Simulation summary

AgGe2SbTe4(01-18) in R-3m was studied in r²SCAN, where its surface energy equals 0.24 J m-2. Co2HfSb2Zr(113) in P-4m2 (treated as non-magnetic) was studied in r²SCAN, where its surface energy equals 2.02 J m-2. O4TaTi(021) in Pmc2_1 was studied in PBEsol, where its surface energy equals 0.52 J m-2. PbSr2(10-11) in P6_3/mmc was studied in r²SCAN, where its surface energy equals 0.60 J m-2. Within r²SCAN+rVV10, HgP2(100) in I4_122 is found to have a surface energy of 0.81 J m-2. KLiLu2O4(0001) in R3m was studied in r²SCAN (remark: may be polar), where its surface energy equals 0.81 J m-2. Sb2SnTe4(001) in P2/m was studied in r²SCAN+rVV10, where its surface energy equals 0.26 J m-2. Within r²SCAN, CaIrRu(110) in Imma is found to have a surface energy of 1.73 J m-2.